DFT results

| Compound | Symmetry | Case | Functional | Remark | Result |
|---|---|---|---|---|---|
| Pd3Co3Ni | #107 | - | DFT-PBEsol | - | electronic DOS in a window of about ±0.2 eV centered on the Fermi energy 0.943 states/eV per atom; spin polarisation near the Fermi level -62.93 %; maximum site-projected spin moment 1.913 μ_B |
| CaSb2RuO6 | #146 | under uniaxial strain of -3% in the [0001] direction | DFT-r2SCAN | - | electronic DOS in a window of about ±0.2 eV centered on the Fermi energy 0.224 states/eV per atom; spin polarisation near the Fermi level -99.91 %; maximum site-projected spin moment 1.410 μ_B |
| Yb2NiPdSb2 | #115 | - | mBEEF | 4f moments left out | electronic DOS in a window of about ±0.2 eV centered on the Fermi energy 0.707 states/eV per atom; maximum site-projected spin moment 0.000 μ_B |
| dibismuth triselenide (Bi2Se3) | #166 | under an applied pressure of 2 GPa | TASK | - | electronic DOS in a window of about ±0.2 eV centered on the Fermi energy 0.131 states/eV per atom |
| MgY2Ni4Si3 | #115 | +1.5% biaxial strain parallel to (110), zero out-of-plane strain | DFT-r2SCAN | - | electronic DOS in a window of about ±0.2 eV centered on the Fermi energy 0.633 states/eV per atom; E_strain 5.873 meV per atom; average in-plane stress (tensile positive) 4.052 GPa |
| CrCo4Ga3 | #123 | - | PBEsol+SOC | - | electronic DOS in a window of about ±0.2 eV centered on the Fermi energy 0.662 states/eV per atom; maximum site-projected spin moment 1.492 μ_B; largest absolute orbital contribution to an atom's magnetic moment 0.026 μ_B |
| D1a WNi4 | - | - | DFT-r2SCAN | - | electronic DOS in a window of about ±0.2 eV centered on the Fermi energy 0.869 states/eV per atom |
| RhAlCu2 | #25 | - | optB88-vdW | - | electronic DOS in a window of about ±0.2 eV centered on the Fermi energy 0.413 states/eV per atom |
| MoTiCSi | #160 | under an applied pressure of 6 GPa | DFT-PBEsol | - | electronic DOS in a window of about ±0.2 eV centered on the Fermi energy 0.792 states/eV per atom; average Fermi velocity 3.557 10⁵ m/s |
| elemental tantalum (Ta) | #66 | - | DFT-HSE06 | - | electronic DOS in a window of about ±0.2 eV centered on the Fermi energy 0.635 states/eV per atom |
| In2B2P3As | #156 | - | vdW-DF-cx | - | electronic DOS in a window of about ±0.2 eV centered on the Fermi energy 0.355 states/eV per atom |
| Ta8Mo | I4/mmm | - | DFT (LDA) | - | electronic DOS in a window of about ±0.2 eV centered on the Fermi energy 1.160 states/eV per atom |
| indium(II) selenide (InSe) | #139 | -2% isotropic strain within the (110) plane | DFT-PBEsol | - | electronic DOS in a window of about ±0.2 eV centered on the Fermi energy 0.144 states/eV per atom; E_strain 9.621 meV per atom; average in-plane stress (tensile positive) -3.344 GPa |
| Hf4WN4 | #87 | +1.2% isotropic strain within the (100) plane | DFT-PBEsol | - | electronic DOS in a window of about ±0.2 eV centered on the Fermi energy 0.189 states/eV per atom; E_strain 5.815 meV per atom; average in-plane stress (tensile positive) 6.429 GPa |
| LaTa2Ge2 | I4/mmm | +1.5% biaxial strain in the (100) plane | DFT-r2SCAN | - | electronic DOS in a window of about ±0.2 eV centered on the Fermi energy 0.304 states/eV per atom; E_strain 3.882 meV per atom; average in-plane stress (tensile positive) 1.954 GPa |
| BeCu2GeSe4 | I-42m | - | DFT-PBEsol | - | electronic DOS in a window of about ±0.2 eV centered on the Fermi energy 0.102 states/eV per atom |
| TiMoRu2 | #123 | +1.6% isotropic strain within the (100) plane | WC | doubtful: the average over energy may be far from the value at the Fermi level itself, and can even change the other way | electronic DOS in a window of about ±0.2 eV centered on the Fermi energy 0.768 states/eV per atom |
| RhRu6Pt | #187 | - | DFT-HSE06 | - | electronic DOS in a window of about ±0.2 eV centered on the Fermi energy 0.662 states/eV per atom; isotropic shear modulus μ (Hill approximation) 180.6 GPa; polycrystalline Young's modulus (Hill) 462.1 GPa; single-crystal elastic constant C11 616.5 GPa; single-crystal elastic constant C12 205.1 GPa; single-crystal elastic constant C13 203.9 GPa |
| Al2PN | #38 | - | DFT (LDA) | doubtful: it relaxed to a cell whose proportions differ from the given one's by over 8% | electronic DOS in a window of about ±0.2 eV centered on the Fermi energy 0.037 states/eV per atom |
| MoIrNi | #11 | -1.5% isotropic strain within the (001) plane | optB88-vdW | - | electronic DOS in a window of about ±0.2 eV centered on the Fermi energy 0.739 states/eV per atom |
| SnIrSSe3 | #6 | - | rVV10 | - | electronic DOS in a window of about ±0.2 eV centered on the Fermi energy 0.484 states/eV per atom; isotropic shear modulus μ (Hill approximation) 27.12 GPa; polycrystalline Young's modulus (Hill) 69.65 GPa; Poisson's ratio (Hill) 0.284 |
| La3Mg4Lu | P4/mmm | +2.25% biaxial strain in the (001) plane | r²SCAN+D4 | - | electronic DOS in a window of about ±0.2 eV centered on the Fermi energy 1.093 states/eV per atom; E_strain 4.224 meV per atom; average in-plane stress (tensile positive) 0.873 GPa |
| In2GaAs3 | #139 | - | r²SCAN+rVV10 | - | electronic DOS in a window of about ±0.2 eV centered on the Fermi energy 0.508 states/eV per atom |
| HgMn3S2Te2 | Cm | on the lattice of HgZn3S2Te2 | DFT-PBEsol | - | electronic DOS in a window of about ±0.2 eV centered on the Fermi energy 0.562 states/eV per atom; spin polarisation near the Fermi level -37.42 %; maximum site-projected spin moment 3.961 μ_B |